According to r2SCAN, a (10-10)-oriented surface of Zr5Ga4 (P63/mcm, #193) has an adsorption energy of H by r2SCAN of -1.26 eV.

At the r2SCAN level, the (001) surface of NbAuAl2 (P4/mmm) (slab: large) shows an adsorption energy of H by r2SCAN of 0.05 eV.

According to r2SCAN, a (10-11)-oriented surface of Pd3Se2 (R32, #155) has an adsorption energy of H by r2SCAN of 0.21 eV, an adsorption energy of S by r2SCAN of 0.05 eV and an adsorption energy of H less that of S by r2SCAN of 0.16 eV.

According to r2SCAN, a (010)-oriented surface of Ti3MoGa2 (Cmmm, #65) has an adsorption energy of H by r2SCAN of -0.621 eV.

According to r2SCAN, Ta4C3 (R3m, #160) (remark: −1.31 eV on another face) has an adsorption energy of H by r2SCAN of -1.093 eV.

According to r2SCAN, a (105)-oriented surface of ThSi2-type yttrium disilicide has an adsorption energy of H by r2SCAN of 0.156 eV, an adsorption energy of CO by r2SCAN of -0.73 eV and an adsorption energy of H less that of CO by r2SCAN of 0.88 eV.

According to r2SCAN, TiMo5 (C2/m, #12) has an adsorption energy of H by r2SCAN of -0.98 eV.

According to r2SCAN, a (100)-oriented surface of calcium ferrite (Pnma, #62) (slab: large) has an adsorption energy of H by r2SCAN of -0.586 eV.

At the r2SCAN level, the (310) surface of La5InSe4 (I4/m) shows an adsorption energy of H by r2SCAN of -0.28 eV.

According to r2SCAN, a (001)-oriented surface of Zr4BN2 (C2/m, #12) (slab: large) has an adsorption energy of H by r2SCAN of -1.504 eV.

According to r2SCAN, the (131) surface of C49 TiSi2 (Cmcm) (slab: large) has an adsorption energy of H by r2SCAN of -0.30 eV, an adsorption energy of Cl by r2SCAN of -1.52 eV and an adsorption energy of H less that of Cl by r2SCAN of 1.22 eV.

According to r2SCAN, the (111) surface of TiAuAl2 (P4/mmm) has an adsorption energy of H by r2SCAN of -0.55 eV, an adsorption energy of OH by r2SCAN of -1.716 eV and an adsorption energy of H less that of OH by r2SCAN of 1.17 eV.

According to r2SCAN, a (010)-oriented surface of orthorhombic perovskite CaOsO3 has an adsorption energy of H by r2SCAN of -0.81 eV, an adsorption energy of CH3 by r2SCAN of -0.30 eV and an adsorption energy of H less that of CH3 by r2SCAN of -0.50 eV.

According to r2SCAN, a (001)-oriented surface of Mg7NiO8 (P4/mmm, #123) has an adsorption energy of H by r2SCAN of 1.28 eV.

According to r2SCAN, the (01-12) surface of Y3HgTe2 (P-3m1) (slab: large) has an adsorption energy of H by r2SCAN of -0.48 eV.

At the r2SCAN level, a (101)-oriented surface of manganese disilicide (P4/mmm, #123) shows an adsorption energy of H by r2SCAN of -0.46 eV, an adsorption energy of S by r2SCAN of -1.45 eV and an adsorption energy of H less that of S by r2SCAN of 0.99 eV.